Relaxed structures from a DFT study of an O vacancy near the interface of Hf0.5Zr0.5O2/SiO2 on Si(001)

They can include metastable forms and reference structures, such as a clean host or a free molecule. Learned potentials proposed many of the starting structures, and made any amorphous part.

A periodic cell (H4Hf17O129Si122Zr16, charge -2), relaxed in r2SCAN:
288
Lattice="10.8885 0 0 0 10.8885 0 1.0861 -0.355 38.0228" pbc="T T T"
O 8.429 8.18 0.192
Si 3.864 3.62 0.266
Si 9.592 9.405 0.293
Si 0.704 0.812 0.38
Si 2.044 7.032 0.43
Si 7.3 7.057 0.507
Si 4.102 9.417 0.462
Si 7.485 1.818 0.62
Si 9.204 3.547 0.641
Si 2.792 0.165 1.529
Si 0.28 8.174 1.579
Si 5.647 2.843 1.657
Si 3.076 5.368 1.686
Si 8.468 0.021 1.754
Si 0.139 2.618 1.792
Si 8.347 5.401 1.794
Si 5.66 8.206 1.754
Si 4.278 1.387 2.951
Si 1.562 4.088 3.001
Si 9.824 6.795 3.006
Si 1.591 9.579 2.991
Si 4.333 6.79 3.102
Si 7.026 9.581 3.082
Si 9.745 1.325 3.237
Si 6.954 4.114 3.16
Si 5.614 0.039 4.394
Si 2.935 2.729 4.362
Si 0.239 5.441 4.411
Si 2.934 8.198 4.383
Si 8.42 8.163 4.374
Si 0.26 -0.042 4.484
Si 8.341 2.73 4.488
Si 5.654 5.479 4.522
Si 1.612 1.375 5.79
Si 6.971 1.365 5.8
Si 4.258 4.081 5.789
Si 9.752 4.096 5.797
Si 1.581 6.827 5.756
Si 7.065 6.838 5.807
Si 4.29 9.546 5.78
Si 9.751 9.5 5.797
Si 8.371 -0.001 7.116
Si 0.231 2.729 7.147
Si 5.63 2.734 7.149
Si 2.923 5.472 7.131
Si 5.674 8.196 7.146
Si 2.951 0.021 7.169
Si 8.401 5.455 7.173
Si 0.218 8.145 7.153
Si 4.312 1.384 8.538
Si 9.726 1.361 8.483
Si 1.577 4.119 8.502
Si 7.004 4.083 8.505
Si 4.304 6.809 8.497
Si 9.753 6.812 8.546
Si 1.574 9.521 8.501
Si 7.039 9.551 8.515
Si 11.064 -0.024 9.837
Si 5.7 0.03 9.879
Si 8.354 2.707 9.86
Si 2.961 2.789 9.857
Si 5.655 5.447 9.873
Si 11.106 5.445 9.895
Si 2.958 8.179 9.864
Si 8.379 8.183 9.892
Si 1.566 1.379 11.089
Si 9.691 4.084 11.208
Si 1.592 6.823 11.233
Si 6.997 6.818 11.236
Si 4.358 9.538 11.209
Si 7.034 1.362 11.302
Si 4.326 4.108 11.292
Si 9.715 9.541 11.286
Si 2.972 0.086 12.421
Si 11.066 2.655 12.452
Si 2.971 5.517 12.625
Si 8.345 5.462 12.591
Si 5.685 8.185 12.646
Si 11.118 8.176 12.599
Si 8.337 -0.034 12.716
Si 5.687 2.732 12.679
Si 1.536 4.04 13.733
Si 1.675 9.61 13.775
Si 4.287 1.313 13.951
Si 9.79 1.329 13.956
Si 9.739 6.815 13.952
Si 7.021 4.124 14.055
Si 4.26 6.923 14.068
Si 7.006 9.486 14.173
Si 2.632 2.516 15.086
Si 10.944 5.183 15.093
Si 0.566 0.189 15.193
Si 8.736 2.975 15.216
Si 3.287 8.776 15.248
Si 5.856 5.773 15.333
Si 5.101 10.403 15.265
Si 8.244 7.849 15.474
O 1.577 1.395 15.649
O 9.855 4.087 15.721
O 7.066 6.768 15.809
H 0.847 5.812 16.176
O 3.07 3.326 16.433
O 8.181 2.205 16.555
O 11.21 10.26 16.605
H 5.373 -0.054 16.668
O 5.106 5.422 16.744
O 2.501 8.656 16.724
O 8.919 8.116 16.965
Si 1.296 9.369 17.567
O 6.484 3.587 17.932
Si 7.861 2.742 18.044
Si 2.595 3.385 17.975
O 10.031 5.929 18.002
O 1.07 3.983 18.092
Si 5.307 4.673 18.149
Si 9.789 7.521 18.206
O 11.231 8.254 18.256
O 9.229 3.489 18.545
O 2.675 1.907 18.604
O 3.824 4.218 18.663
Si 10.508 4.514 18.655
O 1.978 10.263 18.736
O 7.438 1.537 19.009
O 5.92 5.609 19.323
Si 2.074 0.767 19.562
O 8.999 7.757 19.635
O 0.568 1.273 19.929
O 6.645 10.106 20.006
O 10.75 4.783 20.226
Si 7.523 0.571 20.288
O 9.12 0.27 20.452
Si 6.379 5.234 20.833
O 2.941 0.603 20.911
Si 10.378 1.042 21.084
O 7.832 4.59 21.089
Si 9.208 8.028 21.227
Hf 5.995 8.835 21.348
O 5.298 4.185 21.477
O 6.371 6.707 21.532
O 10.404 8.978 21.55
O 7.086 1.232 21.685
O 3.271 5.773 21.713
Zr 9.736 4.496 21.839
O 10.026 2.434 21.909
O 4.138 8.257 21.913
O 9.346 6.633 22.099
O 7.875 8.624 22.053
O 2.868 3.159 22.205
Si 3.906 4.381 22.243
O 1.547 7.685 22.197
O 11.006 0.296 22.381
Si 3.022 7.199 22.418
O 5.403 10.303 22.612
Hf 3.164 1.06 22.828
O 11.313 4.815 23.177
Zr 0.681 9.239 23.152
O 2.57 9.983 23.309
Zr 7.599 6.673 23.376
Hf 6.593 0.875 23.583
O 4.918 1.974 23.606
O 1.593 1.829 23.767
O 3.85 4.61 23.901
O 6.468 5.044 23.851
Hf 10.435 1.562 23.994
O 8.418 1.992 24.033
O 8.867 4.897 23.965
O 3.349 7.219 24.089
O 5.881 7.645 24.085
Hf 1.854 3.839 24.222
Zr 4.43 9.229 24.179
O 11.482 7.846 24.724
Zr 10.439 6.037 24.796
O 8.74 7.489 24.84
O 10.622 10.644 24.794
O 6.254 10.172 24.93
Hf 5.043 5.954 25.032
O 3.719 0.345 25.089
Zr 7.514 3.638 25.067
O 10.991 3.098 25.299
O 1.405 5.49 25.512
O 6.588 1.701 25.583
Zr 4.537 2.225 25.782
O 2.695 3.033 25.959
O 5.591 4.053 25.971
Hf 2.157 7.332 26.079
O 3.717 8.778 26.095
O 6.715 6.293 26.353
O 3.777 6.059 26.567
O 8.619 9.766 26.593
O 9.789 6.009 26.668
Zr 6.803 -0.237 26.828
Hf 8.303 7.607 26.85
Hf 10.523 10.454 26.85
O 1.454 0.799 26.904
O 1.265 9.133 26.932
O 8.002 3.767 26.966
Zr 3.021 10.489 26.977
O 9.928 1.486 27.106
Hf 0.922 2.736 27.218
O 4.739 0.873 27.395
O 6.519 8.794 27.627
Zr 6.496 4.938 27.944
O 1.902 6.89 28.109
O 9.951 7.935 28.114
O 7.298 1.151 28.244
O 10.39 3.942 28.26
O 2.237 3.775 28.39
Hf 8.882 2.523 28.47
O 4.896 3.672 28.483
Zr 3.357 5.477 28.577
O 8.013 6.201 28.606
Hf 9.944 5.87 28.842
O 5.215 6.409 28.923
O 10.598 10.347 28.93
O 2.76 9.728 28.962
Zr 11.703 8.52 29.068
Zr 5.613 1.898 29.265
O 0.891 1.879 29.399
O 7.292 3.486 29.469
Hf 5.78 8.334 29.472
O 5.428 10.478 29.712
O 3.724 1.511 29.923
O 11.077 6.921 30.192
Hf 2.333 2.956 30.28
O 9.25 1.894 30.353
O 2.904 5.084 30.458
O 7.384 8.208 30.466
Hf 3.628 10.375 30.595
Zr 10.874 0.496 30.671
O 9.528 4.698 30.788
O 4.413 8.479 30.962
O 11.75 9.36 30.98
O 5.816 2.536 31.312
Zr 7.9 3.261 31.511
O 1.962 0.862 31.629
O 1.011 3.675 31.709
Si 10.549 4.513 32.021
Si 7.707 8.405 32.039
O 3.459 3.343 32.154
O 7.058 4.965 32.171
O 2.386 7.204 32.332
O 9.166 7.833 32.283
Hf 11.158 7.865 32.255
O 9.869 0.132 32.38
O 7.47 9.954 32.406
Si 4.807 2.587 32.597
Zr 2.494 5.166 32.59
O 7.763 1.696 32.701
O 11.212 5.808 32.708
O 3.173 9.83 32.744
O 4.26 1.079 32.908
O 6.489 7.609 32.855
Si 8.395 0.254 33.036
Si 2.728 0.475 33.042
Hf 4.039 7.956 33.049
O 9.704 3.615 33.114
O 4.719 5.957 33.052
Si 6.366 5.96 33.213
O 5.402 3.298 33.925
O 11.186 8.744 34.006
O 1.873 0.804 34.32
O 2.433 5.244 34.531
O 8.261 0.08 34.65
O 7.174 5.861 34.616
Si 9.95 3.46 34.795
O 3.393 7.656 34.892
O 11.485 2.918 35.065
O 8.75 2.531 35.302
O 9.621 4.941 35.33
O 9.248 7.502 35.282
O 3.452 2.488 35.388
Si 1.901 1.95 35.499
Si 5.079 2.766 35.468
Si 10.735 8.185 35.46
O 6.179 1.541 35.56
Si 8.488 6.1 35.573
Si 2.427 6.503 35.566
Si 7.794 1.257 35.67
O 11.799 7.011 35.792
O 5.383 3.773 36.685
O 10.805 9.283 36.655
O 1.724 1.259 36.907
O 2.858 5.944 37.011
O 7.918 6.067 37.078
O 8.149 0.834 37.166
H 10.71 3.583 37.296
H 5.853 9.584 37.254
O 4.146 7.882 38.005

A periodic cell (H4Hf17O129Si122Zr16, charge -2), relaxed in r2SCAN:
288
Lattice="10.8885 0 0 0 10.8885 0 1.0861 -0.355 38.0228" pbc="T T T"
O 8.298 8.082 0.203
Si 1.789 1.958 0.281
Si 4.798 4.573 0.279
Si 9.442 9.234 0.292
Si 2.031 7.009 0.432
Si 7.15 6.927 0.487
Si 4.076 9.406 0.469
Si 7.493 1.81 0.622
Si 9.209 3.543 0.635
Si 2.77 0.13 1.563
Si 5.619 2.806 1.642
Si 0.244 8.124 1.567
Si 8.47 0.003 1.731
Si 3.068 5.356 1.702
Si 0.181 2.7 1.808
Si 8.291 5.363 1.788
Si 5.616 8.173 1.756
Si 4.252 1.373 2.954
Si 9.767 6.77 3.003
Si 1.55 9.542 2.985
Si 1.544 4.139 3.065
Si 4.302 6.779 3.126
Si 7.014 9.556 3.057
Si 9.796 1.298 3.177
Si 6.926 4.071 3.162
Si 5.602 0.019 4.378
Si 2.92 2.729 4.372
Si 8.352 2.69 4.446
Si 0.205 5.467 4.445
Si 2.899 8.179 4.392
Si 8.392 8.152 4.374
Si 5.637 5.455 4.524
Si 0.252 10.823 4.483
Si 6.967 1.348 5.779
Si 1.601 1.36 5.787
Si 4.245 4.068 5.8
Si 9.727 4.078 5.787
Si 1.556 6.829 5.787
Si 7.045 6.819 5.809
Si 4.276 9.529 5.77
Si 9.73 9.487 5.794
Si 8.351 -0.016 7.114
Si 0.211 2.714 7.139
Si 5.628 2.718 7.142
Si 2.903 5.456 7.138
Si 5.653 8.176 7.146
Si 2.942 0.006 7.166
Si 8.381 5.436 7.173
Si 11.085 8.146 7.168
Si 9.708 1.347 8.481
Si 4.305 1.369 8.533
Si 1.558 4.101 8.503
Si 6.988 4.069 8.507
Si 4.285 6.794 8.5
Si 9.734 6.796 8.547
Si 1.561 9.517 8.507
Si 7.021 9.533 8.512
Si 11.047 -0.032 9.84
Si 5.687 0.015 9.879
Si 8.341 2.695 9.861
Si 2.947 2.771 9.853
Si 5.638 5.432 9.873
Si 11.092 5.432 9.896
Si 2.943 8.168 9.866
Si 8.36 8.165 9.891
Si 1.552 1.367 11.091
Si 9.677 4.071 11.21
Si 1.578 6.811 11.233
Si 6.979 6.803 11.237
Si 4.345 9.525 11.211
Si 7.022 1.349 11.301
Si 4.31 4.093 11.29
Si 9.699 9.526 11.283
Si 2.958 0.073 12.422
Si 11.055 2.645 12.454
Si 8.331 5.448 12.592
Si 2.959 5.506 12.624
Si 5.672 8.172 12.647
Si 11.104 8.166 12.598
Si 8.326 -0.047 12.716
Si 5.673 2.719 12.677
Si 1.525 4.031 13.733
Si 1.661 9.598 13.778
Si 4.275 1.301 13.949
Si 9.726 6.804 13.949
Si 9.779 1.316 13.956
Si 7.007 4.111 14.056
Si 4.248 6.912 14.069
Si 6.996 9.473 14.173
Si 2.625 2.509 15.086
Si 10.934 5.175 15.091
Si 0.557 0.181 15.196
Si 8.725 2.963 15.216
Si 3.277 8.766 15.249
Si 5.845 5.764 15.335
Si 5.09 10.391 15.263
Si 8.237 7.839 15.476
O 1.567 1.389 15.646
O 9.843 4.078 15.715
O 7.058 6.758 15.805
H 0.837 5.806 16.172
O 3.068 3.319 16.43
O 8.178 2.194 16.557
O 11.206 10.256 16.609
H 5.363 -0.064 16.665
O 5.097 5.421 16.748
O 2.496 8.653 16.727
O 8.915 8.105 16.963
Si 1.292 9.366 17.573
O 6.492 3.593 17.923
Si 7.863 2.74 18.045
Si 2.596 3.378 17.974
O 10.03 5.921 18
O 1.073 3.979 18.09
Si 5.309 4.671 18.152
Si 9.787 7.513 18.207
O 11.228 8.247 18.255
O 9.235 3.481 18.541
O 2.676 1.897 18.596
O 3.828 4.208 18.663
Si 10.511 4.509 18.658
O 1.974 10.258 18.742
O 7.43 1.54 19.012
O 5.921 5.608 19.325
Si 2.079 0.764 19.567
O 9 7.753 19.636
O 0.577 1.278 19.934
O 6.654 10.105 20.005
O 10.755 4.78 20.225
Si 7.53 0.571 20.287
O 9.129 0.276 20.44
Si 6.388 5.237 20.835
O 2.95 0.606 20.912
Si 10.382 1.046 21.085
O 7.842 4.592 21.084
Si 9.217 8.03 21.227
Hf 6.004 8.837 21.351
O 5.31 4.187 21.481
O 6.382 6.71 21.532
O 10.416 8.978 21.541
O 7.102 1.231 21.686
O 3.284 5.776 21.719
Zr 9.744 4.499 21.844
O 10.032 2.439 21.908
O 4.146 8.261 21.907
O 9.356 6.636 22.1
O 7.886 8.627 22.054
O 2.88 3.163 22.208
O 1.556 7.686 22.199
Si 3.919 4.384 22.25
O 11 0.297 22.384
Si 3.033 7.204 22.42
O 5.416 10.306 22.61
Hf 3.178 1.067 22.832
O 11.322 4.819 23.176
Zr 0.69 9.243 23.151
O 2.577 9.989 23.305
Zr 7.608 6.68 23.379
Hf 6.608 0.878 23.584
O 4.937 1.98 23.599
O 1.6 1.833 23.765
O 3.864 4.611 23.908
O 6.477 5.051 23.855
Hf 10.444 1.567 23.999
O 8.429 2 24.035
O 8.876 4.905 23.967
O 3.36 7.225 24.09
O 5.891 7.653 24.082
Hf 1.863 3.844 24.222
Zr 4.438 9.238 24.18
O 11.491 7.856 24.725
Zr 10.45 6.045 24.795
O 8.751 7.499 24.839
O 10.637 10.651 24.802
O 6.263 10.18 24.932
Hf 5.054 5.964 25.036
O 3.729 0.355 25.08
Zr 7.52 3.644 25.069
O 11.002 3.107 25.301
O 1.416 5.5 25.509
O 6.597 1.711 25.583
Zr 4.542 2.234 25.772
O 2.698 3.047 25.965
O 5.601 4.066 25.985
Hf 2.165 7.344 26.081
O 3.727 8.784 26.096
O 6.727 6.309 26.355
O 3.785 6.072 26.57
O 8.628 9.781 26.596
O 9.806 6.026 26.668
Zr 6.804 -0.222 26.831
Hf 8.316 7.623 26.849
O 1.465 0.811 26.917
O 1.277 9.146 26.934
Hf 10.532 10.462 26.856
O 8.018 3.781 26.964
Zr 3.037 10.505 26.971
O 9.942 1.497 27.108
Hf 0.938 2.749 27.218
O 4.759 0.886 27.396
O 6.53 8.806 27.627
Zr 6.51 4.954 27.947
O 1.903 6.895 28.11
O 9.969 7.956 28.11
O 7.313 1.164 28.247
O 10.405 3.956 28.26
O 2.251 3.788 28.397
Hf 8.896 2.537 28.462
O 4.905 3.702 28.508
Zr 3.375 5.491 28.575
O 8.034 6.213 28.606
Hf 9.967 5.89 28.837
O 5.231 6.43 28.923
O 10.615 10.365 28.941
O 2.776 9.736 28.959
Zr 0.834 8.54 29.068
Zr 5.626 1.912 29.263
O 0.913 1.896 29.418
O 7.306 3.498 29.463
Hf 5.796 8.354 29.471
O 5.438 10.491 29.715
O 3.739 1.522 29.928
O 11.087 6.953 30.202
Hf 2.36 2.975 30.286
O 9.265 1.912 30.351
O 2.918 5.11 30.459
O 7.412 8.243 30.453
Hf 3.635 10.388 30.594
Zr 10.895 0.517 30.678
O 9.555 4.718 30.783
O 4.424 8.493 30.963
O 0.899 9.387 30.987
O 5.838 2.551 31.32
Zr 7.92 3.28 31.494
O 1.988 0.887 31.654
O 1.039 3.7 31.715
Si 10.574 4.536 32.017
Si 7.729 8.446 32.025
O 7.064 5 32.099
O 3.493 3.372 32.161
O 2.404 7.235 32.344
O 9.19 7.885 32.288
Hf 11.183 7.895 32.255
O 9.887 0.16 32.392
O 7.482 9.992 32.398
Si 4.841 2.619 32.617
Zr 2.518 5.192 32.578
O 7.784 1.733 32.711
O 11.228 5.836 32.705
O 6.506 7.643 32.831
O 3.213 9.859 32.757
O 4.293 1.115 32.944
Si 8.408 0.287 33.036
O 4.743 5.982 33.03
Hf 4.065 7.981 33.047
Si 2.768 0.503 33.06
O 9.73 3.631 33.107
Si 6.391 5.986 33.157
O 5.442 3.334 33.944
O 11.237 8.786 34.016
O 1.928 0.822 34.356
O 2.46 5.256 34.523
O 7.24 5.87 34.532
O 8.256 0.113 34.649
Si 9.982 3.477 34.783
O 3.44 7.659 34.901
O 11.511 2.929 35.068
O 9.297 7.524 35.244
O 8.778 2.561 35.309
O 9.677 4.967 35.307
O 3.483 2.576 35.391
Si 1.946 1.992 35.505
Si 5.11 2.837 35.507
Si 8.534 6.12 35.505
Si 10.78 8.198 35.451
O 6.202 1.607 35.618
Si 2.468 6.507 35.562
Si 7.812 1.293 35.674
O 11.844 7.032 35.795
O 5.43 3.865 36.693
O 10.799 9.239 36.712
O 1.818 1.322 36.949
O 2.88 5.925 37.006
O 7.907 6.079 36.975
O 8.187 0.84 37.158
H 10.695 3.596 37.29
H 5.826 9.578 37.263
O 4.099 7.888 38.017

A periodic cell (H4Hf17O129Si122Zr16), relaxed in HSE06:
288
Lattice="10.8885 0 0 0 10.8885 0 1.0861 -0.355 38.0228" pbc="T T T"
O 3.01 8.258 0.029
O 8.319 8.109 0.21
Si 3.772 3.613 0.34
Si 9.457 9.266 0.268
Si 1.842 1.963 0.419
Si 1.999 7.033 0.401
Si 4.113 9.392 0.445
Si 7.209 6.962 0.5
Si 7.478 1.8 0.596
Si 9.191 3.554 0.643
Si 2.875 0.127 1.606
Si 0.238 8.152 1.555
Si 8.475 0.015 1.722
Si 5.59 2.748 1.667
Si 2.977 5.39 1.73
Si 0.175 2.777 1.848
Si 8.309 5.377 1.81
Si 5.638 8.178 1.755
Si 9.778 6.798 3.012
Si 1.538 9.572 2.966
Si 4.28 1.363 3.053
Si 6.888 4.1 3.137
Si 1.53 4.173 3.144
Si 4.327 6.766 3.107
Si 7.033 9.562 3.061
Si 9.814 1.296 3.162
Si 5.641 0.004 4.421
Si 2.919 2.742 4.415
Si 8.349 2.707 4.4
Si 2.91 8.193 4.35
Si 8.4 8.165 4.383
Si 0.188 5.511 4.484
Si 5.635 5.463 4.538
Si 0.259 10.839 4.49
Si 1.595 1.368 5.806
Si 6.999 1.368 5.779
Si 4.251 4.085 5.821
Si 9.707 4.088 5.778
Si 7.049 6.832 5.81
Si 1.57 6.87 5.784
Si 4.276 9.523 5.768
Si 9.738 9.501 5.797
Si 8.368 0.002 7.117
Si 5.645 2.729 7.139
Si 11.088 2.73 7.136
Si 2.906 5.485 7.137
Si 5.655 8.184 7.145
Si 2.947 0.01 7.163
Si 8.379 5.446 7.171
Si 0.206 8.169 7.171
Si 4.315 1.377 8.521
Si 9.713 1.364 8.487
Si 1.553 4.122 8.487
Si 6.993 4.082 8.51
Si 4.289 6.81 8.504
Si 9.741 6.809 8.536
Si 1.567 9.533 8.511
Si 7.025 9.55 8.501
Si 11.054 -0.016 9.837
Si 2.951 2.788 9.828
Si 5.693 0.026 9.87
Si 8.344 2.709 9.861
Si 5.642 5.446 9.869
Si 11.094 5.447 9.887
Si 2.948 8.184 9.866
Si 8.365 8.18 9.876
Si 1.561 1.387 11.074
Si 9.682 4.089 11.2
Si 1.581 6.824 11.222
Si 6.985 6.82 11.223
Si 4.353 9.54 11.204
Si 7.022 1.361 11.292
Si 4.31 4.106 11.274
Si 9.702 9.54 11.268
Si 2.966 0.093 12.402
Si 11.059 2.66 12.436
Si 2.963 5.52 12.608
Si 8.336 5.468 12.576
Si 5.68 8.184 12.635
Si 11.106 8.178 12.579
Si 8.327 -0.037 12.699
Si 5.672 2.733 12.659
Si 1.528 4.047 13.711
Si 1.667 9.613 13.745
Si 4.276 1.317 13.933
Si 9.781 1.329 13.931
Si 9.727 6.822 13.933
Si 7.008 4.128 14.028
Si 4.255 6.923 14.053
Si 7.003 9.482 14.156
Si 2.621 2.525 15.069
Si 10.929 5.186 15.065
Si 0.559 0.191 15.162
Si 8.72 2.973 15.191
Si 3.28 8.782 15.217
Si 5.094 10.403 15.232
Si 5.853 5.772 15.321
Si 8.241 7.853 15.47
O 1.563 1.4 15.598
O 9.834 4.09 15.665
O 7.061 6.773 15.767
H 0.824 5.808 16.154
O 3.043 3.334 16.413
O 8.17 2.209 16.527
H 5.37 -0.059 16.634
O 11.211 10.263 16.567
O 5.126 5.413 16.734
O 2.499 8.672 16.688
O 8.912 8.108 16.957
Si 1.295 9.381 17.538
O 6.476 3.563 17.92
Si 7.863 2.738 18.023
Si 2.583 3.399 17.96
O 10.041 5.943 18.003
O 1.067 4.008 18.085
Si 5.313 4.66 18.14
Si 9.794 7.532 18.202
O 11.232 8.269 18.223
O 9.224 3.506 18.5
O 2.651 1.921 18.582
O 3.824 4.219 18.635
Si 10.502 4.522 18.649
O 1.975 10.279 18.7
O 7.472 1.53 18.996
O 5.931 5.584 19.319
Si 2.061 0.776 19.537
O 9.029 7.774 19.64
O 11.444 1.263 19.917
O 6.649 10.114 20.005
O 10.718 4.759 20.224
Si 7.525 0.577 20.286
O 9.115 0.27 20.484
Si 6.375 5.225 20.836
O 2.931 0.618 20.883
Si 10.383 1.041 21.087
O 7.823 4.585 21.117
Si 9.209 8.019 21.238
Hf 6 8.829 21.331
O 5.286 4.192 21.482
O 6.361 6.699 21.53
O 10.385 8.971 21.613
O 7.067 1.244 21.674
O 3.264 5.79 21.722
Zr 9.726 4.492 21.842
O 10.034 2.43 21.918
O 4.156 8.266 21.943
O 7.865 8.598 22.048
O 9.335 6.617 22.097
O 2.86 3.18 22.211
Si 3.898 4.398 22.246
O 1.565 7.718 22.202
O 11.032 0.301 22.377
Si 3.029 7.215 22.429
O 5.433 10.283 22.623
Hf 3.139 1.071 22.795
O 11.287 4.811 23.188
Zr 0.7 9.253 23.161
O 2.595 10 23.314
Zr 7.589 6.662 23.368
Hf 6.586 0.882 23.569
O 4.886 1.947 23.61
O 1.594 1.846 23.76
O 3.849 4.621 23.901
O 6.472 5.043 23.876
Hf 10.44 1.575 23.983
O 8.414 2.005 24.043
O 8.859 4.9 23.976
O 3.351 7.23 24.098
O 5.884 7.633 24.105
Hf 1.851 3.852 24.223
Zr 4.446 9.226 24.175
O 11.474 7.855 24.72
O 10.637 -0.226 24.797
Zr 10.431 6.048 24.783
O 8.727 7.467 24.836
O 6.247 10.186 24.942
Hf 5.045 5.948 25.046
O 3.718 0.342 25.132
Zr 7.512 3.643 25.076
O 11.008 3.087 25.31
O 1.391 5.503 25.499
O 6.576 1.713 25.567
Zr 4.54 2.216 25.77
O 2.71 3.032 25.949
O 5.589 4.044 25.988
Hf 2.155 7.338 26.069
O 3.708 8.789 26.084
O 6.708 6.289 26.385
O 3.763 6.062 26.572
O 8.633 9.769 26.588
O 9.794 6.016 26.661
Zr 6.84 -0.234 26.812
Hf 8.311 7.595 26.844
Hf 10.543 10.46 26.843
O 1.473 0.796 26.929
O 1.278 9.139 26.937
O 7.991 3.765 26.974
Zr 3.033 10.487 26.977
O 9.949 1.485 27.126
Hf 0.937 2.734 27.214
O 4.714 0.914 27.404
O 6.531 8.824 27.63
Zr 6.504 4.941 27.957
O 1.902 6.891 28.11
O 9.97 7.931 28.107
O 7.279 1.158 28.236
O 10.397 3.936 28.265
O 2.253 3.78 28.393
Hf 8.881 2.523 28.459
O 4.918 3.681 28.525
Zr 3.361 5.49 28.563
O 8.033 6.185 28.609
Hf 9.966 5.878 28.822
O 5.21 6.422 28.917
O 10.625 10.343 28.934
O 2.781 9.717 28.957
Zr 0.829 8.527 29.054
Zr 5.612 1.897 29.269
O 0.926 1.88 29.445
O 7.303 3.475 29.484
Hf 5.781 8.351 29.464
O 5.409 10.48 29.709
O 3.743 1.514 29.973
O 11.077 6.947 30.196
O 9.262 1.881 30.343
Hf 2.367 2.977 30.283
O 2.903 5.109 30.448
O 7.385 8.225 30.461
Hf 3.616 10.375 30.601
Zr 10.896 0.497 30.659
O 9.562 4.666 30.826
O 4.434 8.494 30.984
O 0.913 9.369 30.968
O 5.859 2.504 31.334
Zr 7.932 3.252 31.488
O 1.974 0.861 31.698
O 1.073 3.695 31.739
Si 10.597 4.509 32.044
Si 7.729 8.425 32.022
O 3.526 3.396 32.144
O 7.093 4.951 32.17
Hf 11.178 7.873 32.225
O 2.419 7.224 32.346
O 9.19 7.869 32.275
O 9.898 0.119 32.368
O 7.485 9.97 32.402
Si 4.843 2.608 32.603
Zr 2.531 5.195 32.557
O 7.831 1.719 32.721
O 11.247 5.825 32.7
O 3.235 9.852 32.784
O 6.533 7.611 32.854
Si 8.43 0.259 33.016
O 4.266 1.135 32.99
Hf 4.082 7.969 33.042
Si 2.759 0.481 33.091
O 4.761 5.973 33.05
O 9.797 3.605 33.164
Si 6.406 5.962 33.19
O 5.463 3.324 33.936
O 11.199 8.721 34.018
O 1.934 0.765 34.42
O 2.454 5.248 34.511
O 8.293 0.073 34.637
O 7.212 5.848 34.601
Si 10.007 3.445 34.82
O 3.441 7.655 34.905
O 11.528 2.882 35.169
O 3.502 2.535 35.339
O 8.816 2.512 35.34
O 9.282 7.465 35.339
Si 5.12 2.764 35.443
O 9.654 4.913 35.38
Si 1.983 1.966 35.524
Si 2.47 6.501 35.536
Si 10.769 8.154 35.455
Si 7.84 1.248 35.646
O 6.229 1.564 35.578
Si 8.508 6.064 35.57
O 11.853 7.018 35.831
O 10.805 9.235 36.696
O 5.295 3.651 36.791
O 2.024 1.395 37.034
O 2.9 5.927 36.993
O 7.88 5.997 37.063
O 8.165 0.812 37.155
H 5.831 9.561 37.227
H 10.699 3.613 37.313
